Relaxed structures from a DFT study of C on In's site at the In core of the 90° Shockley partial in InP (F-43m)

They can include metastable forms and reference structures, such as a clean host or a free molecule. Learned potentials proposed many of the starting structures, and made any amorphous part.

The defect in the dipole's cell (CIn287P288, charge +1), relaxed in r2SCAN:
576
Lattice="20.4103 -20.5032 0.021 22.9027 20.5032 -0.0398 0 0 16.707" pbc="T T T"
In 18.693 -13.233 0.01
P 11.413 -10.653 0.026
P 18.672 -10.672 0.008
In 21.088 -9.822 0.006
P 21.14 -7.262 0.007
P 28.306 -7.293 -0.001
In 16.339 -6.394 0.001
In 23.554 -6.41 0.003
In 30.702 -6.447 0.023
P 30.781 -3.878 0.01
P 37.693 -3.928 -0.001
P 16.493 -3.838 0
P 23.701 -3.847 0
In 18.94 -2.984 0.003
In 26.107 -2.967 -0.008
P 19.35 -0.447 -0.009
P 36.867 2.942 -0.007
P 22.073 2.99 -0.007
P 15.005 3.103 0.003
In 17.385 3.905 0.007
In 24.49 3.871 -0.011
P 17.441 6.447 0.008
P 24.601 6.429 -0.005
P 31.878 6.372 0.037
In 12.659 7.256 -0.011
In 19.836 7.289 -0.002
In 27.02 7.282 -0.002
In 34.301 7.264 -0.006
P 12.649 9.792 -0.009
P 19.846 9.84 0.003
P 27.056 9.846 -0.008
In 15.044 10.628 0.036
In 22.242 10.706 -0.011
In 29.472 10.711 0
P 22.194 13.265 -0.019
P 29.441 13.28 -0.022
In 17.393 14.028 -0.003
In 24.599 14.125 -0.028
In 19.638 17.497 -0.033
In 31.861 3.79 0.112
P 15.007 13.175 0.089
In 14.54 0.594 0.219
In 33.182 -3.093 0.289
P 33.924 -0.617 0.902
In 12.051 0.601 1.528
P 35.997 -0.628 1.742
P 12.759 -3.72 1.948
In 12.671 -6.301 2.037
P 30.046 -0.5 2.007
In 25.387 0.444 1.993
In 40.871 0.453 2.025
P 11.425 3.041 2.04
In 6.732 3.896 2.046
In 9.062 7.283 2.041
In 23.237 17.524 2.041
P 22.881 20.073 2.015
P 17.621 -17.503 2.084
In 20.032 -16.647 2.088
P 19.914 -14.092 2.089
P 27.084 -14.067 2.066
In 15.024 -13.258 2.099
In 22.32 -13.239 2.087
P 15.033 -10.678 2.097
P 22.289 -10.685 2.087
P 29.451 -10.683 2.082
In 24.698 -9.852 2.076
In 31.861 -9.901 2.094
In 17.463 -9.82 2.098
In 10.206 -9.733 2.111
P 31.847 -7.364 2.097
P 17.52 -7.253 2.103
P 24.73 -7.292 2.083
P 10.217 -7.137 2.091
In 19.949 -6.404 2.097
In 27.126 -6.437 2.082
P 27.231 -3.876 2.076
P 5.233 -3.797 2.098
P 20.105 -3.843 2.103
In 36.514 -3.139 2.102
In 22.533 -2.976 2.086
In 29.624 -3.044 2.093
In 7.65 -2.881 2.107
In 15.288 -2.929 2.065
P 15.901 -0.439 2.127
P 22.944 -0.432 2.059
P 7.266 -0.334 2.107
In 4.799 0.441 2.101
In 18.279 0.432 2.112
P 4.375 2.98 2.063
P 18.511 2.986 2.092
P 25.708 2.993 2.064
In 35.535 3.73 2.08
In 28.161 3.832 2.073
In 20.906 3.859 2.088
In 13.79 3.952 2.063
P 35.5 6.33 2.071
P 21.007 6.416 2.088
P 28.241 6.403 2.08
P 13.845 6.48 2.092
In 16.252 7.269 2.099
In 23.408 7.289 2.086
In 30.672 7.256 2.129
P 16.25 9.813 2.119
P 23.439 9.849 2.082
P 30.701 9.842 2.091
In 18.642 10.669 2.095
In 25.849 10.712 2.08
P 18.592 13.221 2.094
P 25.816 13.275 2.068
In 20.979 14.096 2.073
In 28.23 14.145 2.075
P 20.848 16.653 2.053
In 34.227 -6.54 2.225
P 33.026 2.891 2.25
P 34.167 -4.002 2.411
In 32.347 0.419 2.651
P 12.322 -0.425 3.893
P 39.574 -0.431 4.04
In 28.826 0.428 4.041
In 37.088 0.433 3.985
In 11.624 -2.888 4.098
P 26.441 -0.446 4.133
In 1.151 0.439 4.138
P 14.925 2.974 4.13
P 36.844 2.977 4.146
P 7.861 3.093 4.147
In 39.284 3.845 4.125
In 10.249 3.939 4.133
P 10.255 6.476 4.128
P 24.444 16.66 4.137
In 19.643 17.532 4.13
P 21.222 -17.516 4.177
In 23.618 -16.654 4.181
P 16.274 -14.098 4.178
P 23.504 -14.103 4.178
In 25.899 -13.256 4.177
In 18.697 -13.244 4.176
P 11.409 -10.653 4.194
P 18.68 -10.683 4.178
P 25.859 -10.708 4.178
In 28.252 -9.874 4.174
In 13.829 -9.76 4.175
In 21.097 -9.831 4.178
P 21.146 -7.273 4.178
P 28.252 -7.335 4.179
P 13.858 -7.175 4.159
In 30.663 -6.595 4.191
In 16.312 -6.364 4.186
In 23.56 -6.427 4.176
In 9.021 -6.207 4.193
P 30.643 -4.071 4.168
P 23.696 -3.865 4.171
P 37.708 -3.899 4.202
P 16.435 -3.8 4.196
P 9.045 -3.593 4.196
In 3.945 -2.981 4.178
In 18.905 -2.965 4.184
In 26.099 -2.997 4.165
P 3.567 -0.436 4.152
P 19.362 -0.433 4.237
In 14.72 0.406 4.21
In 21.796 0.436 4.179
P 22.091 2.988 4.169
P 29.352 2.951 4.184
In 17.316 3.837 4.171
In 24.508 3.861 4.157
P 17.412 6.394 4.186
P 24.616 6.425 4.166
P 31.872 6.366 4.242
In 12.653 7.288 4.179
In 19.808 7.255 4.176
In 27.034 7.291 4.166
In 34.3 7.257 4.162
P 12.644 9.825 4.18
P 19.831 9.811 4.179
P 27.079 9.861 4.164
In 15.053 10.616 4.215
In 22.226 10.685 4.171
In 29.499 10.748 4.173
P 22.178 13.243 4.162
P 29.508 13.331 4.156
In 17.398 14.048 4.189
In 24.579 14.104 4.155
In 31.843 3.783 4.332
P 15.031 13.154 4.266
In 8.332 0.574 4.367
In 32.927 -3.124 4.49
P 32.248 -0.634 5.128
In 10.808 0.581 5.665
P 30.17 -0.635 5.952
P 36.118 -0.499 6.128
In 40.817 0.438 6.135
In 29.586 -3.132 6.244
P 11.424 3.025 6.183
In 13.816 3.854 6.229
In 28.127 3.862 6.247
P 13.836 6.408 6.245
P 35.549 6.416 6.249
In 9.062 7.278 6.226
P 25.805 13.256 6.242
In 20.975 14.099 6.249
In 28.217 14.123 6.237
P 20.837 16.658 6.223
In 23.226 17.53 6.223
P 22.85 20.079 6.174
P 17.591 -17.513 6.257
In 20.008 -16.656 6.261
P 19.9 -14.099 6.268
P 27.084 -14.079 6.281
In 15.066 -13.214 6.265
In 22.31 -13.248 6.269
P 22.28 -10.692 6.271
P 29.451 -10.684 6.266
P 15.05 -10.646 6.257
In 24.69 -9.861 6.28
In 31.855 -9.879 6.293
In 17.479 -9.811 6.262
In 10.208 -9.736 6.284
P 17.532 -7.251 6.258
P 24.716 -7.302 6.274
P 31.847 -7.34 6.302
P 10.217 -7.141 6.287
In 27.115 -6.466 6.276
In 19.958 -6.403 6.264
In 12.665 -6.29 6.27
P 27.195 -3.91 6.268
P 5.207 -3.827 6.26
P 20.111 -3.847 6.26
P 12.736 -3.705 6.279
In 22.538 -2.984 6.26
In 36.507 -3.046 6.274
In 7.611 -2.885 6.29
In 15.248 -2.918 6.305
P 22.947 -0.441 6.27
In 4.631 0.432 6.289
In 18.133 0.436 6.314
In 25.356 0.458 6.25
P 4.366 2.986 6.257
P 18.49 2.98 6.259
P 25.688 3.004 6.257
In 20.897 3.845 6.253
In 6.738 3.878 6.265
In 35.629 3.853 6.274
P 21.002 6.405 6.262
P 28.231 6.425 6.264
In 16.232 7.247 6.275
In 23.406 7.275 6.254
In 30.66 7.282 6.307
P 16.244 9.795 6.301
P 23.436 9.835 6.257
P 30.697 9.859 6.272
In 18.637 10.651 6.268
In 25.846 10.695 6.252
P 18.596 13.202 6.267
In 34.238 -6.53 6.369
P 7.01 -0.394 6.425
P 15.674 -0.384 6.421
P 33.211 2.947 6.43
P 34.191 -3.986 6.485
In 33.839 0.468 6.82
P 10.531 -0.447 8.05
In 29.126 0.438 8.194
In 37.351 0.407 8.163
P 13.893 -7.215 8.333
P 16.492 -3.841 8.347
In 26.107 -2.966 8.347
In 11.267 -2.905 8.275
P 39.738 -0.451 8.265
P 26.64 -0.435 8.265
In 1.091 0.435 8.344
In 21.761 0.44 8.34
P 36.865 2.94 8.342
P 7.927 3.001 8.345
P 22.072 2.989 8.348
P 29.387 2.981 8.313
P 15.008 3.097 8.335
In 10.281 3.916 8.262
In 17.384 3.902 8.35
In 24.49 3.87 8.344
In 39.278 3.858 8.318
P 24.601 6.427 8.349
P 10.254 6.45 8.307
In 12.656 7.251 8.325
In 34.302 7.264 8.343
P 12.649 9.789 8.343
P 27.056 9.844 8.348
In 22.239 10.7 8.346
P 22.187 13.258 8.34
P 29.441 13.277 8.339
In 24.59 14.116 8.333
P 24.458 16.672 8.315
In 19.636 17.497 8.318
P 21.199 -17.516 8.353
In 23.592 -16.648 8.355
P 16.271 -14.086 8.357
P 23.504 -14.096 8.361
In 25.913 -13.274 8.389
In 18.692 -13.232 8.355
P 11.414 -10.653 8.37
P 18.672 -10.671 8.356
P 25.884 -10.712 8.372
In 28.279 -9.855 8.365
In 13.84 -9.788 8.353
In 21.088 -9.821 8.356
P 21.14 -7.261 8.358
P 28.306 -7.296 8.366
In 16.338 -6.396 8.353
In 23.553 -6.409 8.358
In 30.702 -6.448 8.383
In 8.94 -6.315 8.385
P 30.782 -3.879 8.367
P 37.691 -3.929 8.351
P 23.7 -3.846 8.354
P 8.831 -3.747 8.417
In 3.963 -2.959 8.351
In 18.939 -2.985 8.355
P 3.517 -0.429 8.396
P 19.349 -0.447 8.366
P 17.44 6.444 8.364
P 31.878 6.373 8.392
In 19.834 7.285 8.353
In 27.02 7.28 8.355
P 19.843 9.836 8.361
In 15.042 10.627 8.387
In 29.472 10.709 8.363
P 15.006 13.174 8.443
In 17.392 14.027 8.351
In 31.861 3.791 8.466
In 33.183 -3.093 8.643
In 8.189 0.456 8.566
In 14.581 0.582 8.55
P 33.928 -0.618 9.252
In 12.063 0.633 9.738
P 36.001 -0.631 10.093
P 12.766 -3.694 10.295
In 25.387 0.447 10.349
P 11.461 3.043 10.32
P 17.602 -17.504 10.437
In 20.008 -16.639 10.438
P 19.898 -14.087 10.442
In 15.023 -13.261 10.448
In 22.303 -13.234 10.441
P 15.034 -10.68 10.445
P 22.281 -10.68 10.442
P 29.447 -10.74 10.448
In 17.462 -9.822 10.448
In 24.688 -9.842 10.445
P 24.725 -7.284 10.443
P 10.239 -7.161 10.446
In 19.949 -6.404 10.449
In 27.124 -6.437 10.443
In 12.679 -6.282 10.393
P 27.23 -3.876 10.433
In 22.532 -2.973 10.438
In 29.624 -3.046 10.45
In 15.296 -2.943 10.417
P 30.048 -0.502 10.361
P 22.945 -0.43 10.419
In 40.825 0.45 10.383
P 4.337 2.98 10.429
P 18.505 2.985 10.442
P 25.708 2.996 10.42
In 35.535 3.727 10.431
In 28.161 3.834 10.428
In 20.903 3.859 10.441
In 13.814 3.961 10.396
P 35.5 6.327 10.419
P 21.01 6.417 10.442
P 28.242 6.404 10.437
P 13.839 6.481 10.437
In 9.06 7.214 10.417
In 23.411 7.295 10.439
P 23.449 9.857 10.436
In 25.859 10.731 10.433
P 18.585 13.216 10.45
P 25.838 13.3 10.424
In 20.971 14.09 10.431
In 28.253 14.201 10.423
P 20.834 16.646 10.41
In 23.219 17.521 10.399
P 22.818 20.063 10.383
P 27.098 -14.19 10.47
In 31.85 -9.928 10.45
In 10.217 -9.751 10.464
P 31.841 -7.387 10.453
P 17.521 -7.254 10.455
P 20.105 -3.843 10.455
P 5.265 -3.721 10.459
In 36.51 -3.145 10.455
P 15.878 -0.447 10.504
In 4.711 0.439 10.491
In 18.264 0.431 10.485
In 6.749 3.739 10.472
In 16.247 7.27 10.453
In 30.674 7.256 10.485
P 16.244 9.81 10.473
P 30.705 9.842 10.45
In 18.636 10.665 10.451
In 34.219 -6.552 10.578
In 7.685 -2.761 10.59
P 33.026 2.888 10.603
P 34.163 -4.011 10.763
P 7.209 -0.142 10.976
In 32.35 0.417 11.003
P 12.15 -0.361 12.225
In 37.073 0.429 12.344
P 39.553 -0.438 12.407
In 28.829 0.429 12.393
In 10.203 3.668 12.425
P 21.189 -17.507 12.529
In 23.58 -16.639 12.528
P 16.266 -14.099 12.532
P 23.488 -14.092 12.531
In 25.897 -13.281 12.523
In 18.686 -13.242 12.531
P 11.418 -10.667 12.547
P 18.673 -10.683 12.532
P 25.857 -10.729 12.53
In 28.251 -9.895 12.527
In 13.834 -9.766 12.525
In 21.087 -9.83 12.531
P 28.251 -7.353 12.532
P 21.142 -7.272 12.532
P 13.869 -7.179 12.505
In 30.66 -6.606 12.544
In 16.321 -6.367 12.542
In 23.551 -6.415 12.529
In 9.041 -6.251 12.541
P 30.641 -4.081 12.522
P 23.692 -3.857 12.524
P 9.126 -3.642 12.534
In 3.928 -2.96 12.53
In 18.911 -2.967 12.538
In 26.096 -2.993 12.518
In 11.658 -2.878 12.455
P 3.464 -0.44 12.514
P 26.445 -0.443 12.486
In 1.076 0.449 12.5
In 14.642 0.415 12.541
In 21.791 0.439 12.537
C 7.654 0.709 12.536
P 7.862 2.524 12.511
P 14.916 2.978 12.48
P 22.087 2.991 12.524
P 29.353 2.951 12.538
P 36.836 2.973 12.502
In 17.318 3.833 12.523
In 39.274 3.844 12.481
In 24.505 3.866 12.511
P 10.209 6.269 12.482
P 17.409 6.391 12.538
P 24.618 6.43 12.52
In 12.59 7.203 12.522
In 34.305 7.246 12.516
In 19.807 7.253 12.53
In 27.035 7.299 12.52
P 12.613 9.756 12.532
P 19.833 9.809 12.532
P 27.083 9.872 12.517
In 22.229 10.686 12.525
In 29.5 10.762 12.527
P 22.182 13.243 12.516
P 29.512 13.352 12.507
In 17.381 14.031 12.543
In 24.583 14.108 12.508
P 24.437 16.659 12.49
In 19.629 17.525 12.485
P 37.696 -3.913 12.558
P 16.444 -3.803 12.552
P 19.355 -0.432 12.602
P 31.875 6.362 12.596
In 15.021 10.581 12.567
P 15.013 13.126 12.619
In 31.845 3.78 12.685
In 32.926 -3.131 12.843
P 32.251 -0.639 13.48
P 7.163 -0.135 14.086
P 30.172 -0.637 14.303
In 11.365 0.612 14.377
In 7.686 -2.748 14.481
P 36.117 -0.502 14.492
In 4.685 0.446 14.54
In 40.799 0.437 14.503
In 6.748 3.75 14.528
P 22.83 20.078 14.55
P 17.582 -17.513 14.614
In 19.997 -16.653 14.621
P 27.099 -14.182 14.579
P 19.889 -14.097 14.624
In 15.065 -13.217 14.623
In 22.296 -13.245 14.622
P 22.273 -10.689 14.623
P 29.449 -10.736 14.607
P 15.05 -10.65 14.612
In 24.68 -9.85 14.614
In 31.846 -9.904 14.64
In 10.217 -9.757 14.636
In 17.478 -9.813 14.62
P 17.534 -7.253 14.616
P 24.711 -7.295 14.62
P 10.236 -7.166 14.634
In 27.112 -6.465 14.621
In 19.959 -6.404 14.62
In 12.68 -6.307 14.615
P 27.193 -3.909 14.618
P 20.113 -3.849 14.616
P 5.27 -3.724 14.6
P 12.763 -3.715 14.622
In 29.585 -3.133 14.594
In 36.502 -3.051 14.629
In 22.538 -2.982 14.616
P 22.952 -0.441 14.621
In 25.359 0.461 14.602
P 4.338 2.987 14.587
P 18.483 2.982 14.618
P 25.689 3.007 14.609
P 11.449 3.092 14.576
In 20.894 3.848 14.608
In 13.874 3.894 14.593
In 28.127 3.864 14.599
In 35.628 3.851 14.632
P 13.832 6.43 14.6
P 21.007 6.41 14.616
P 28.231 6.426 14.615
P 35.549 6.413 14.608
In 9.063 7.216 14.553
In 16.235 7.254 14.626
In 23.412 7.286 14.607
P 23.451 9.851 14.61
P 30.699 9.86 14.619
In 18.636 10.652 14.619
In 25.862 10.726 14.605
P 18.594 13.202 14.619
P 25.841 13.296 14.592
In 20.973 14.099 14.599
In 28.256 14.197 14.591
P 20.833 16.658 14.576
In 23.22 17.532 14.574
P 31.841 -7.361 14.653
In 34.231 -6.542 14.722
In 15.267 -2.912 14.661
In 18.1 0.439 14.664
In 30.661 7.282 14.658
P 16.24 9.798 14.652
P 34.187 -3.996 14.84
P 15.617 -0.364 14.762
P 33.21 2.943 14.785
In 33.837 0.465 15.176
P 10.548 -0.492 16.465
In 29.127 0.437 16.546
In 37.351 0.408 16.526
In 8.166 0.487 16.514
In 11.289 -2.98 16.621
P 39.737 -0.451 16.637
P 26.642 -0.436 16.616
P 21.212 -17.519 16.7
In 23.602 -16.65 16.708
P 16.272 -14.085 16.716
P 23.509 -14.098 16.702
In 25.914 -13.268 16.663
P 25.884 -10.708 16.688
In 28.28 -9.852 16.691
In 13.842 -9.794 16.708
P 13.896 -7.222 16.687
In 8.94 -6.319 16.703
P 8.831 -3.746 16.657
In 3.98 -2.954 16.706
P 3.618 -0.411 16.7
In 1.158 0.436 16.669
In 21.762 0.441 16.685
P 7.92 3.026 16.664
P 29.387 2.981 16.665
In 10.282 3.923 16.686
In 39.281 3.858 16.679
P 10.256 6.454 16.663
P 24.472 16.683 16.657
